Simulation summary

compound  space group  case  theory  ionization potential (IP) [eV]
Al₂Sr₂S₅  Cmcm  (110) facet  DFT (r2SCAN)  4.42
Rb₂Ge₂SiO₇  P2₁  (001) facet  r2SCAN+rVV10  3.61
InAgGeSe₂S₂  C2  (100) facet  DFT (r2SCAN)  6.31
HfCs₂O₃  Cmce  (010) facet  DFT (r2SCAN)  3.76
Mg₃Y₆O₂N₂Se₆F₂  P1̄  (112) facet  r2SCAN+rVV10  5.26
TiGe₂O₆  Pbcn  (110) facet  DFT (r2SCAN)  7.51
YFeSb2O6  P-31c  (0001) surface  r2SCAN+U  5.65
GaLiO₂  Pnma  (101) facet  r2SCAN+rVV10  4.87
K3GdSc2O6  C2/m  (131) surface  DFT (r2SCAN)  3.85
PtSiS  Pca2₁  (010) facet  r2SCAN+rVV10  6.02
RaLa2O4  Pnma  (001) surface  DFT (r2SCAN)  4.29
Sc2Si2O7  P-1  (001) surface  DFT (r2SCAN)  7.51
ScYSr₃O₆  R3̄c  (112̄0) facet  DFT (r2SCAN)  3.95
trippkeite CuAs₂O₄  -  (110) facet  r2SCAN+U+rVV10  6.40
Be5Ge2Si3N10  P21  (001) surface  DFT (r2SCAN)  6.55
La2CuNbO6  P21/c  (010) surface  DFT (r2SCAN)  4.61
tetragonal PdS  -  (121) facet  DFT (r2SCAN)  5.78
ThMg2TlP2N  P4/nmm  (001) surface  r2SCAN+rVV10  3.91
CsNi₂GeO₇As  R3̄  (0001) facet  r2SCAN+U+rVV10  3.66
HfW2O6  Pbcn  (110) surface  DFT (r2SCAN)  5.24
NaSr2BiTe  P4/nmm  (001) surface  r2SCAN+rVV10  3.67
Th₆BeSr₆F₃₀  R3̄  (022̄1) facet  r2SCAN+rVV10  3.63
2H-AlAuO₂  -  (101̄0) facet  DFT (r2SCAN)  4.78
TiS₅  Cmcm  (010) facet  r2SCAN+D4  5.44
ReBeON₂H  R3m  (112̄0) facet  r2SCAN+rVV10  5.20
NbKTeO₆  P312  (0001) facet  DFT (r2SCAN)  5.90
chalcopyrite BeGeAs₂  -  (110) facet  DFT (r2SCAN)  5.25
ordered In₀.₇₅Al₀.₂₅N  I4̄2m  (102) facet  r2SCAN+rVV10  5.43
BiZn₂O₆P  Pnma  (212) facet  DFT (r2SCAN)  6.84
ZrCaN₂  I4₁/amd  (100) facet  DFT (r2SCAN)  3.35
Cs2MgSe2  Ibam  (010) surface  r2SCAN+rVV10  3.46
PdS₂O₇  Cmcm  (100) facet  r2SCAN+rVV10  7.25